* ZrAu2Al2, (100)-oriented film, thickness ~8 Å, Ga replacing the outermost Al atoms: HSE (remark: doubtful: the cells may differ in a second way, such as a distortion that only some of them made, so their differences needn't come from the stated change) density of states within about 0.2 eV of the Fermi level 0.414 states/eV per atom
* (1 1 0)-oriented orthorhombic TaIrSi surface (Pnma), 8.1 Å thick layer: r²SCAN density of states within about 0.2 eV of the Fermi level 0.557 states/eV per atom
* monoclinic Zr3Co2Ga4 (C2/m): GGA-PBEsol density of states within about 0.2 eV of the Fermi level 0.649 states/eV per atom, shear modulus (Hill average) 71.05 GPa, Young's modulus (Hill average) 181.9 GPa, Poisson's ratio (Hill average) 0.280, longitudinal speed of sound in a polycrystal 5.508 km/s, transverse speed of sound in a polycrystal 3.043 km/s
* (11-20)-oriented hexagonal SrTiSn3 surface (P6_3/mmc), 6.9 Å thick layer: HISS density of states within about 0.2 eV of the Fermi level 0.459 states/eV per atom
* triclinic LaNiCu2 (P-1): HSE density of states within about 0.2 eV of the Fermi level 0.390 states/eV per atom
* Sr2GdO4 (Pbam), (010) surface, 5.0 Å film: GGA-PBEsol density of states within about 0.2 eV of the Fermi level 0.514 states/eV per atom, spin polarisation near the Fermi level 99.66 %, largest spin moment on one atom 6.622 μB
* trigonal Ba2MgSn6 (P-3m1): r²SCAN (remark: doubtful) density of states within about 0.2 eV of the Fermi level 0.419 states/eV per atom
* (1 0 0)-oriented orthorhombic Ta2Rh3 surface (Fdd2), 9.4 Å thick layer: GGA-PBEsol density of states within about 0.2 eV of the Fermi level 0.946 states/eV per atom
* Zr2Co2Au (P4/mbm), (101) surface, 10.3 Å film: HSE density of states within about 0.2 eV of the Fermi level 0.525 states/eV per atom
* (1 0 0)-oriented tetragonal SrAuZnSi2 surface (I-4m2), 4.3 Å thick layer: r2SCAN+SOC density of states within about 0.2 eV of the Fermi level 0.300 states/eV per atom
* (1 0 0)-oriented tetragonal Ti2Si surface (I4/mcm), 15.2 Å thick layer: HSE density of states within about 0.2 eV of the Fermi level 0.390 states/eV per atom
* tetragonal Pd2AuGa2 (P4/mbm): mTASK density of states within about 0.2 eV of the Fermi level 0.254 states/eV per atom